| crystal | symmetry | case | theory | remark | energy of formation [eV] |
|---|---|---|---|---|---|
| Si5C | Imm2 | neutral interstitial C, 30-atom supercell, Si-rich conditions | PET-MAD-S 1.6 (machine-learned potential) | - | 1.27 |
| CoNiSi4 | P4/mmm | neutral Co vacancy, under -1% of biaxial strain in the (001) plane, 24-atom cell, from the pure elements | SevenNet-0 (machine-learned potential) | - | 2.31 |
| GeSi5N8 | Pm | neutral vacancy on the N sublattice (site 7 of 8), 28-atom supercell, elemental reference states | GGA-PBE | doubtful | 3.14 |
| Ga5AlP3As3 | Pm | neutral vacancy on the P sublattice (site 1 of 3), 24-atom supercell, elemental reference states | GGA-PBE | doubtful: it includes the strain energy of another functional's geometry | 2.73 |
| half-Heusler TaFeSb | - | neutral antisite Fe on the Sb sublattice, 24-atom supercell, elemental reference states | SevenNet-l3i5 (machine-learned potential) | - | 2.39 |
| HfZrO4 | Pc | neutral Cu interstitial, 24-atom supercell, elemental reference states | SevenNet-l3i5 (machine-learned potential) | - | 3.61 |
| Ge3C | P3m1 | neutral vacancy on the C sublattice, 36-atom supercell, Ge-rich conditions | PBE+D3 | doubtful: it includes the strain energy of another functional's geometry | -0.72 |
| Cd2Zn3S4Se | R3m | neutral interstitial Se, 40-atom supercell, elemental reference states | SevenNet-l3i5 (machine-learned potential) | - | 1.61 |